Computed values

- In5NP3As in Cm, (010) surface, 6.1 Å film: HSE computed smallest direct gap 1.681 eV
- Cd2Rb2OSe2 in C2/m, (010) surface, 4.3 Å film: GGA-PBEsol computed smallest direct gap 1.389 eV
- Ag2GeSSe2 in Cmc21, (010) surface, 7.1 Å film: r²SCAN computed smallest direct gap 1.341 eV
- Lu2CCl2 in R-3m, sheet, 2 layers: rev-vdW-DF2 computed smallest direct gap 1.006 eV
- Pt3Zr2Se10 in C2/m, two-dimensional crystal, 2 layers: HSE06+D3(BJ) computed smallest direct gap 1.228 eV, hole effective mass (harmonic mean over directions) 0.568 m₀
- Cd2SeTe in Cm, (010) surface, 8.9 Å film: HSE computed smallest direct gap 2.246 eV
- HgCdTe2 in I-42d, (110) surface, 11.5 Å film: BLYP computed smallest direct gap 0.929 eV
- In3AlN4 in R-3m: PBEsol+D3 computed smallest direct gap 0.916 eV